GGA-PBEsol run on O at the coincidence interface of Cu(111) with O-terminated α-quartz SiO2(0001), one solute per 0.66 nm² of interface, lattice-matched at 4:1 surface cells with a 0° twist, mismatch strain of 2.8% and 2.8% taken up by SiO2 (remark: the same calculation in r2SCAN missed its lab check; an idealized interface, with no sites tried inside the SiO2; the conductor would break within itself first; the bare oxygen-rich face may have a lower form) finished: Rice-Wang change in the work of separation per solute atom (negative if embrittling) (solute on the Cu fracture surface) = -1.31 eV
r²SCAN run on a Ge dangling bond (backed by two Si and one Ge) near the interface of SiO2 on relaxed Si0.5Ge0.5(001), 0.9 Å into the Si0.5Ge0.5 from interface 1, total charge +1, reaction: Ge-H + H in a bond of the channel → bare Ge + H2 (remark: one path at one site in one model; the same calculation in HSE06 missed its lab check) finished: energy of the initial state relative to the neutral dangling bond alone, H2 in the gas and a hole at the valence edge of Si0.5Ge0.5 = -0.19 eV, energy of the transition state relative to the neutral dangling bond alone, H2 in the gas and a hole at the valence edge of Si0.5Ge0.5 = 0.76 eV, energy of the final state relative to the neutral dangling bond alone, H2 in the gas and a hole at the valence edge of Si0.5Ge0.5 = 0.54 eV
transition-state theory on r²SCAN+rVV10 run on bare Mo(110) slab, reaction MoO2Cl2 → MoOCl2* + O* at a full inhibitor layer of butanal (bound by butanal → C4H7O* + ½ H2; 5.9 per nm²), less one molecule per cell,, supercell area 1.54 nm², p_gas = 10 Pa (remark: not checked against measurements; a higher saddle may lie on the way; the adsorbed precursor is ionized, so this holds only at about one per cell; the inhibitors move aside, over an unknown barrier; with estimated vibrations) finished: log10 of the net rate per site in s⁻¹, ignoring competing reactions (250 °C) = 4.2, log10 of the net rate per site in s⁻¹, ignoring competing reactions (400 °C) = 4.2, log10 of the net rate per site in s⁻¹, ignoring competing reactions (550 °C) = 4.1
r²SCAN run on a-GaZnO (Ga:Zn = 1:2), O atom (neighbours Ga at 1.87 Å (which has 4 O), Ga at 1.88 Å (4 O), Ga at 1.99 Å (4 O); 2.62 Å from the defect) at an O vacancy (charge +1; the missing O was bonded to 1 Ga and 2 Zn; nearest metals Ga at 1.8 Å, Zn at 2.1 Å, Zn at 2.3 Å, Zn at 3.2 Å and Ga at 3.4 Å) (remark: not checked against measurements; a learned potential made the glass; it may ionize in a larger cell; this form is never the stable one in HSE06) finished: isotropic ¹⁷O hyperfine coupling = -115 MHz, principal ¹⁷O hyperfine value (smallest in size) = -105 MHz, principal ¹⁷O hyperfine value (middle in size) = -106 MHz, principal ¹⁷O hyperfine value (largest in size) = -133 MHz
HSE06 on r²SCAN geometries run on amorphous InGaZnO4, O atom (bonded to 1 In and 2 Ga; 3.39 Å from the defect) at an O vacancy (charge 0; the missing O was bonded to 2 In and 1 Ga; nearest metals Ga at 1.7 Å, In at 1.9 Å, In at 2.7 Å, In at 3.5 Å and In at 3.6 Å) (remark: such values missed their lab check; a learned potential made the glass) finished: quadrupole coupling C_Q of ¹⁷O = 5.71 MHz
PBE0-D3(BJ)//ωB97X-D3(BJ) run on gas-phase electron-impact dissociative ionization Zn(NH2)2 + e⁻ → NH2⁺ + Zn(NH2) + 2e⁻ (remark: not checked against measurements) finished: thermochemical threshold energy at 0 K = 14.59 eV
r²SCAN run on amorphous mixed oxide of indium, gallium and zinc in the atomic proportions 1:3:6, O atom (bonded to 1 In, 1 Ga and 1 Zn; 3.21 Å from the defect) at an O vacancy holding one H (charge +1; as H on metal; the missing O was bonded to 1 In, 2 Ga and 1 Zn; nearest metals Ga at 1.8 Å, Zn at 1.9 Å, In at 2.6 Å, Ga at 2.9 Å and Ga at 3.3 Å) (remark: such values missed their lab check; a learned potential made the glass; includes a lasting rearrangement of the glass) finished: quadrupole coupling C_Q of ¹⁷O = 6.11 MHz, field-gradient asymmetry η = 0.18
RPBE-D3//r²SCAN+rVV10 run on atomic N adsorbed on α-cristobalite SiO2(101) with 4.9 F per nm², areal density of adsorbates: 0.61 nm⁻² (remark: not checked against measurements; at best metastable, as a reacted form is lower in r2SCAN+rVV10; a bond of the surface opens) finished: adsorption energy (negative if bound) = -0.41 eV, adsorption energy (against half a free N2 molecule) = 4.65 eV
ωB97M-V//ωB97X-D3(BJ) run on the gas-phase dissociative ionization e⁻ + AlI3 → AlI2 + I⁺ + 2 e⁻ (remark: not checked against measurements) finished: thermochemical threshold energy at 0 K = 13.63 eV
binary-encounter-Bethe (BEB) theory on Hartree-Fock orbitals with an ωB97M-V threshold run on gaseous GaH3(NCMe), name: (acetonitrile)trihydridogallium (remark: not checked against measurements) finished: total electron-impact ionization cross section at 70 eV = 10.3 Å², total electron-impact ionization cross section at 100 eV = 10.0 Å², total electron-impact ionization cross section at 200 eV = 8.06 Å², total electron-impact ionization cross section at 500 eV = 4.91 Å², total electron-impact ionization cross section at 1000 eV = 3.07 Å²
ωB97X-D3(BJ) run on Rh(PF3)2 + CH3Cl abstraction channel of the gas-phase RhCl(PF3)2 + CH3 reaction finished: reaction entropy at 298 K and 1 bar = 14.9 J/(mol K), zero-point contribution to the reaction enthalpy = 15.0 kJ/mol
ωB97M-V//ωB97X-D3(BJ) run on gaseous TaF5(NH3), name: amminepentafluorotantalum (remark: not checked against measurements) finished: vertical ionization energy = 13.50 eV, adiabatic ionization energy (the cation is in loosely held pieces) = 10.73 eV, adiabatic electron affinity = 0.44 eV, anion vertical detachment energy = 1.28 eV